Simulation summary

When MnFe₃B₂ [Amm2, #38] is calculated with PBEsol+DMFT at 600 K with a fixed double counting, the percentage of magnetic-ion-derived states at the poorer edge of the DMFT gap E_g, reported as 0 if E_g is zero or set by a wide band is 0.00 %.
We ran r2SCAN+U+rVV10 on Cu2PdO3 [Cccm] and found that its magnetic moment per atom is 0.00 Bohr magnetons per atom.
When Ba₂FeCrO₅ [Imma, #74] is calculated with r2SCAN+U, the formation energy from the elements is -2.50 eV/atom.
We ran a fit to the RPA's screening (on r2SCAN's bands) on SnGeSeS [P2₁/m, #11] and found that its range-separation parameter of the model dielectric function is 1.22 Å⁻¹.
We ran r2SCANh on Mg₃Be₇H₂₀ [Pc, #7] and found that its theoretical minimum direct band gap is 5.82 eV, its ρ is 1.01 g/cm3 and its E_hull (compound itself excluded from the hull) is 5 meV/atom.
When Nb₃CrMn₂Si₃ [Amm2, #38] is calculated with r2SCAN, the magnetic moment per atom is 0.00 Bohr magnetons per atom.
When AgBi₂Te₄ [R3̄m, #166] is calculated with r2SCAN+rVV10, the mean atomic volume is 34.1 Å3/atom.
We ran r2SCAN on Y₂PaC₂ [P3̄m1, #164] and found that its mean atomic volume is 20.5 Å3/atom.
When LaMg₂AsS₅ [P1̄, #2] is calculated with r2SCAN+rVV10, the theoretical band gap is 1.91 eV.
When K4BN2Cl [Cmmm] is calculated with r2SCAN, the magnetic moment per atom is 0.00 Bohr magnetons per atom.
We ran r2SCAN on the (112̄2) facet of Ca₅Cr₃O₁₃ [P6₃/m, #176] and found that its WF is 4.01 eV.
When the (133) surface of Hf2Si [Fddd] is calculated with r2SCAN, the WF is 3.83 eV.
When V₂Au₃P₃ [P6̄m2, #187] is calculated with r2SCAN+rVV10, the ρ is 10.52 g/cm3, the E_hull (compound itself excluded from the hull) is 156 meV/atom, the E_coh per atom is 4.33 eV/atom and the DOS(E_F) is 0.34 per eV per atom.
When the (210) surface of Ta2WSi [P42/nbc] is calculated with r2SCAN, the surface energy γ is 2.91 J m⁻².
We ran r2SCAN on Ti₃Rh₂ [P4/mmm, #123] and found that its bulk modulus is 179 GPa.
We ran HSE06 on NiAlBO4 [Pnma] and found that its formation energy from the elements is -2.49 eV/atom.